Calculated properties

| Formula | Space group | System | Method | Remark | Result | measured |
|---|---|---|---|---|---|---|
| cubic SrTiO3 | Pm-3m | Cl substituting for O, 1 in 24 | r²SCAN+D3(BJ)-ATM | doubtful | substitution energy E_sub 4.12 eV | - |
| monoclinic AlIn₂GaAs₃P | Cm, No. 8 | - | HSE | doubtful: it includes the strain energy of another functional's geometry | enthalpy of mixing ΔH_mix from the P4̄2m end members AlIn₂GaAs₄ and AlIn₂GaP₄ 4.666 meV atom⁻¹ | - |
| orthorhombic InGaSTe | Pmn2₁, No. 31 | (100) face, 8.2 Å thick layer | MACE-MPA-0+D3(BJ) (machine-learned potential) | - | surface formation energy 0.23 J/m^2 | - |
| 1T-hafnium disulfide | P3̄m1, No. 164 | Cl-for-S substitution, sublattice concentration 1/18 | DFT-LDA | doubtful: it includes the strain energy of another functional's geometry | substitution energy E_sub -0.44 eV | - |
| calcium disilicide | - | film, in (112̄0) orientation,, roughly 12 Å in thickness, outermost Ca sites occupied by Ba | PBEsol+D3(BJ) | - | density of states within about 0.2 eV of the Fermi energy 0.255 states/eV per atom | - |
| Li3Al2GaO6 | C2/m | - | DFT-LDA | doubtful: it includes the strain energy of another functional's geometry | enthalpy of mixing ΔH_mix from the R3̄m end members LiAlO₂ and LiGaO₂ 7.641 meV atom⁻¹ | - |
| hexagonal NbSiC₂ | P6₃mc, No. 186 | neutral O interstitial, 32-atom simulation cell | r²SCAN | - | density of states within about 0.4 eV of the Fermi energy 0.336 states/eV per atom | - |
| orthorhombic antimony selenide | Pnma, No. 62 | - | RPBE+D3 | doubtful: the k-points may have missed a band edge, or a crossing of bands | calculated band gap Eg 0.89 eV | band gap = 1.2 eV (orthorhombic) |
| hexagonal ordered TiSi₀.₅Ge₀.₅ | P6̄m2, No. 187 | (010) face, 5.2 Å thick layer | GGA-PBEsol | - | average nearest-neighbor distance ⟨dNN⟩ 2.512 Å; slab thickness between the outermost nuclei 3.942 Å; minimum nearest-neighbour distance 2.496 Å | - |
| hexagonal mercury sulfide | P6₃mc, No. 186 | (101̄0) face, 7.4 Å thick layer | r²SCAN+D3(BJ) | - | VBM depth below vacuum 5.78 eV | HgS (phase not stated): ionisation energy = 5.9 eV (photoelectric threshold) |
| BaAl4 | I4/mmm | (100) surface, 13.7 Å film | r²SCAN | doubtful: it includes the strain energy of another functional's geometry | surface formation energy 0.82 J/m^2 | - |
| monoclinic SO₆I₂ | C2/c, No. 15 | isolated sheet, 1-layer | HSE06@PBE | - | calculated band gap Eg 3.35 eV | - |